optB86b-vdW predicts that an antiparallel bilayer van der Waals heterostructure of PtSe2 on ZrS2 switching from the AbC AcB to the AbC BaC state by sliding (stacking written from the bottom layer up, anion sites capitalized, lattice mismatch fully accommodated by strain) (remark: not checked against measurements; sensitive to the choice of valence shells) has an interlayer binding energy (in AbC AcB stacking) of 21.86 meV/Å², a sliding barrier (out of AbC AcB stacking) of 22.75 meV per unit cell, a sliding barrier per area (out of AbC AcB stacking) of 1.938 meV/Å², a sliding barrier (out of AbC BaC stacking) of 6.73 meV per unit cell and a peak interlayer shear stress (out of AbC AcB stacking) of 383 MPa.

r2SCAN predicts that W at the Rh(111)/TiN(111) coincidence interface with Ti-terminated TiN (A = 1.00 nm² per solute, coincidence lattice of 16:13 surface meshes, azimuthal rotation 13.9°, TiN strained by -0.4% and -0.4%) (remark: not checked against measurements; an idealized interface, with no sites tried inside the TiN) has a segregation energy at the preferred site with respect to the substitutional position in bulk Rh (negative = exothermic) of 0.26 eV.